DFT results

Within r²SCAN, Al9P (P4/mmm) is found to have a V/N of 15.9 A^3/atom. Within r²SCAN+rVV10, SmAlSF4 (C2/m) (remark: 4f moments left out) is found to have a magnetic moment of 0.00 Bohr magnetons per atom. The (001) surface of Cu(SO2)4(AsF6)2 (P21/c) was studied in r²SCAN+rVV10, where its surface energy γ equals 0.17 J m⁻². NiScRhO5 (P21/c) was studied in r²SCAN+U, where its crystal density equals 5.46 g/cm³, its energy above the lowest-energy combination of other phases equals 96 meV atom⁻¹ and its N(EF) equals 0.11 per eV per atom.